First-principles data

α2-Ti<sub>3</sub>Al(0001)/trigonal CaZn<sub>2</sub>As<sub>2</sub>(0001) by r2SCAN+rVV10 (remark: this method failed a lab check: work of separation) -> work of separation (WoS) 2.19 J/m2
Os(0001)/Mo<sub>2</sub>N(101) interface by r2SCAN+rVV10 -> interfacial cleavage energy 4.32 J/m2, metal–substrate work of adhesion W<sub>a</sub> (not exceeding 2σ_metal) 4.32 J/m2, equilibrium wetting angle θ<sub>eq</sub> 79.4 degrees, metal–substrate distance 1.92 Å
bcc Li(110)/tetragonal W<sub>5</sub>Si<sub>3</sub>(101), lattice match 4 by r2SCAN+rVV10 -> work of separation (WoS) 2.33 J/m2, shortest interatomic distance across the interface 2.47 Å, CPD -1.40 eV
Pnma Cr3C(001) on Fm-3m Cu(100), fit 4 by r2SCAN+rVV10 -> work of separation (WoS) 4.12 J/m2, shortest interatomic distance across the interface 2.29 Å, CPD -0.0680 eV
F-43m LiAlSi(110) on I41/amd HfSiO4(100) by r2SCAN+rVV10 -> work of separation (WoS) 1.15 J/m2, shortest interatomic distance across the interface 1.97 Å, potential step due to the interface dipole 0.105 eV
perovskite PrScO<sub>3</sub>(001)/cubic InP(110) by r2SCAN+rVV10 -> work of separation (WoS) 1.37 J/m2, shortest interatomic distance across the interface 2.15 Å, potential step due to the interface dipole -1.53 eV
HfO<sub>2</sub>(011) (Pbca)/trigonal Cs<sub>2</sub>PtC<sub>2</sub>(10-10) by r2SCAN+rVV10 -> work of separation (WoS) 0.724 J/m2, shortest interatomic distance across the interface 2.78 Å, potential step due to the interface dipole 2.51 eV
Fe(110) on NaTaO3(001) (orthorhombic perovskite structure) by r2SCAN+rVV10 (remark: this method failed a lab check: a work of adhesion's change between two substrates) -> interfacial cleavage energy 1.64 J/m2, metal–substrate work of adhesion W<sub>a</sub> (not exceeding 2σ_metal) 1.64 J/m2, equilibrium wetting angle θ<sub>eq</sub> 115 degrees
Au(111)/β-gallia-type Ga<sub>2</sub>O<sub>3</sub>(010) interface by r2SCAN+rVV10 (remark: this method failed a lab check: a work of adhesion's change between two substrates) -> interfacial cleavage energy 1.14 J/m2, metal–substrate work of adhesion W<sub>a</sub> (not exceeding 2σ_metal) 1.14 J/m2, equilibrium wetting angle θ<sub>eq</sub> 94.1 degrees
tetragonal VNi<sub>3</sub>(112)/fcc Cu(111) by r2SCAN+rVV10 -> work of separation (WoS) 4.42 J/m2, shortest interatomic distance across the interface 2.49 Å, CPD 0.0871 eV
Pnma SrCaSn(100) on R-3c ScBO3(10-11) by r2SCAN+rVV10 -> work of separation (WoS) 1.07 J/m2, shortest interatomic distance across the interface 2.30 Å, potential step due to the interface dipole -0.200 eV
cubic SrMg(100)/β-Mo<sub>2</sub>N(001) by r2SCAN+rVV10 -> work of separation (WoS) 2.74 J/m2, shortest interatomic distance across the interface 2.85 Å, CPD -0.253 eV
Pbcn Mo2C(010) on P63/mmc Mg(10-10) by r2SCAN+rVV10 -> work of separation (WoS) 3.08 J/m2, shortest interatomic distance across the interface 2.10 Å
monoclinic SrSiO<sub>3</sub>(10-1)/orthorhombic CuSbS<sub>2</sub>(001) by r2SCAN+rVV10 -> work of separation (WoS) 0.541 J/m2, shortest interatomic distance across the interface 1.99 Å, potential step due to the interface dipole -0.685 eV
cubic GaAs(110)/cubic SrS(100) by r2SCAN+rVV10 -> work of separation (WoS) 0.338 J/m2, shortest interatomic distance across the interface 2.38 Å, potential step due to the interface dipole 1.25 eV
trigonal Sb<sub>2</sub>Te(0001)/trigonal SrZn<sub>2</sub>As<sub>2</sub>(0001) by r2SCAN+rVV10 (remark: this method failed a lab check: work of separation) -> work of separation (WoS) 0.605 J/m2
W(110)/Zr-terminated SrZrO<sub>3</sub>(101) interface by r2SCAN+rVV10 (remark: this method failed a lab check: a work of adhesion's change between two substrates) -> interfacial cleavage energy 1.94 J/m2, metal–substrate work of adhesion W<sub>a</sub> (not exceeding 2σ_metal) 1.94 J/m2, equilibrium wetting angle θ<sub>eq</sub> 120 degrees
hexagonal BN(0001)/α-Mg<sub>3</sub>Sb<sub>2</sub>(10-11) by r2SCAN+rVV10 -> work of separation (WoS) 0.314 J/m2, shortest interatomic distance across the interface 2.57 Å, potential step due to the interface dipole -0.856 eV
monoclinic Pt<sub>5</sub>Se<sub>4</sub>(001)/cubic YH<sub>2</sub>(111) by r2SCAN+rVV10 -> work of separation (WoS) 1.81 J/m2, shortest interatomic distance across the interface 1.76 Å, CPD 2.32 eV
R-3m Sb2Te2Se(0001) on R-3c Al2O3(0001) by r2SCAN+rVV10 -> work of separation (WoS) 0.420 J/m2, shortest interatomic distance across the interface 3.00 Å, potential step due to the interface dipole -0.674 eV
tetragonal AgInS<sub>2</sub>(101)/monoclinic HfSe<sub>3</sub>(10-1) by r2SCAN+rVV10 -> work of separation (WoS) 0.395 J/m2, shortest interatomic distance across the interface 2.66 Å, potential step due to the interface dipole 0.192 eV
monoclinic MgWO<sub>4</sub>(010)/wolframite NiWO<sub>4</sub>(010) by r2SCAN+rVV10 -> work of separation (WoS) 1.39 J/m2, shortest interatomic distance across the interface 2.21 Å, potential step due to the interface dipole -0.453 eV
fcc Pt(110)/trirutile Bi<sub>2</sub>MgO<sub>6</sub>(110) by r2SCAN+rVV10 (remark: this method failed a lab check: work of separation) -> work of separation (WoS) 2.48 J/m2
R-3 Mo3Te4(11-20) on Pnma Sb2Se3(100) by r2SCAN+rVV10 (remark: this method failed a lab check: work of separation) -> work of separation (WoS) 0.186 J/m2
hexagonal WS<sub>2</sub>(0001)/orthorhombic AlGaN<sub>2</sub>(100) [wurtzite (11-20)] by r2SCAN+rVV10 -> work of separation (WoS) 0.368 J/m2, shortest interatomic distance across the interface 3.03 Å, potential step due to the interface dipole -0.229 eV
R-3m B(01-12) on F-43m LiZnN(100), fit 3 by r2SCAN+rVV10 -> work of separation (WoS) 3.75 J/m2, shortest interatomic distance across the interface 1.47 Å, potential step due to the interface dipole 1.26 eV
R-3m RbErS2(0001) on P-3m1 MgI2(0001) by r2SCAN+rVV10 -> work of separation (WoS) 0.150 J/m2, shortest interatomic distance across the interface 3.88 Å, potential step due to the interface dipole -0.463 eV
SiO<sub>2</sub>(100) (P4<sub>1</sub>2<sub>1</sub>2)/rhombohedral B(11-20), lattice match 4 by r2SCAN+rVV10 -> work of separation (WoS) 3.22 J/m2, shortest interatomic distance across the interface 1.44 Å, potential step due to the interface dipole 2.77 eV
I4/mcm SrS2(100) on Fm-3m Na2S(111) by r2SCAN+rVV10 -> work of separation (WoS) 0.400 J/m2, shortest interatomic distance across the interface 2.65 Å, potential step due to the interface dipole 1.35 eV
zinc-blende AlSb(110)/tetragonal BiOI(001), lattice match 2 by r2SCAN+rVV10 -> work of separation (WoS) 0.166 J/m2, shortest interatomic distance across the interface 3.76 Å, potential step due to the interface dipole 0.0189 eV
tetragonal CuMnAs(100)/trigonal MgCl<sub>2</sub>(0001) by r2SCAN+rVV10 (remark: this method failed a lab check: work of separation) -> work of separation (WoS) 0.243 J/m2
P42/mnm RuO2(110) on P-3m1 Ge2Sb2Te5(0001) by r2SCAN+rVV10 (remark: this method failed a lab check: work of separation) -> work of separation (WoS) 0.492 J/m2